| Compound | Space group | System | Method | Remark | Direction-averaged in-plane stress σ_ip (positive for tension) [GPa] |
|---|---|---|---|---|---|
| AgCu2Sn | Amm2 | +1.5% biaxial strain in the (100) plane, other dimensions held | PBEsol | doubtful | 3.181 |
| O7ScSi2Y | C2 | +3% biaxial strain parallel to (010) | PBEsol | - | 7.668 |
| NbO5V | Cm | -3.6% biaxial strain parallel to (001) | r2SCAN | - | -10.01 |
| HgSiN2 | P3m1 | +2.4% biaxial strain in the (11-20) plane, other dimensions held | PBE | - | 7.088 |
| Sr2HfRuO6 | P4/mcc | +2.4% biaxial strain in the (001) plane, other dimensions held | PBE | - | 7.936 |
| ordered Sr0.5Ba0.5TiO3 | P4/mmm | +2% biaxial strain parallel to (001) | PBEsol | - | 6.724 |
| Cl2CuH4O4Pb2 | P4mm | -1% biaxial strain parallel to (001) | PBEsol | - | -1.028 |
| Cd3SSeTe | P3m1 | -3% biaxial strain parallel to (11-20) | PBEsol | - | -2.183 |
| ordered Ba0.5Sr0.25Ca0.25TiO3 | I4/mmm | -1% biaxial strain parallel to (110) | LDA | - | -4.065 |
| Al3Ni5 | Cmmm | (001) in-plane biaxial strain of -3%, no out-of-plane cell relaxation | PBEsol | - | -14.78 |
| fluorite-type cobalt disilicide | - | +2.4% biaxial strain parallel to (001) | PW91 | doubtful | 4.737 |
| SnGe4SeTe4 | Cm | -3% biaxial strain in the (100) plane, other dimensions held | rVV10 | - | -2.788 |
| ordered Si0.5Ge0.5 | Pmm2 | +3% biaxial strain parallel to (001) | PBE | - | 3.901 |
| AlTaO4 (aluminium tantalate) | C2/m | -3.6% biaxial strain parallel to (001) | PBEsol | - | -16.23 |
| Ba2O6SnZr | P4/mmm | +2.4% biaxial strain parallel to (001) | PBE | - | 6.357 |
| AsIn2N | P-4m2 | (001) in-plane biaxial strain of -3%, no out-of-plane cell relaxation | r2SCAN | - | -6.545 |
| I2K2Na2O | I4/mmm | (001) in-plane biaxial strain of +3.6%, no out-of-plane cell relaxation | PBEsol | - | 1.085 |
| Ge2N2O | Cmc21 | (100) in-plane biaxial strain of +2%, no out-of-plane cell relaxation | PBE | - | 4.256 |
| F6HfZn | Fm-3m | (110) in-plane biaxial strain of -3.6%, no out-of-plane cell relaxation | PBE | - | -8.206 |
| NbO5Ta | Pm | +2% biaxial strain parallel to (001) | PBEsol | - | 9.118 |
| B2 CuZr | - | +3% biaxial strain parallel to (111) | LDA | doubtful | 5.787 |
| SiGe5N8 | Pm | +2.4% biaxial strain in the (001) plane, other dimensions held | PBEsol | - | 10.28 |
| ordered InSb0.6As0.4 | I-4m2 | -0.75% biaxial strain parallel to (001) | vdW-DF2 | - | -0.338 |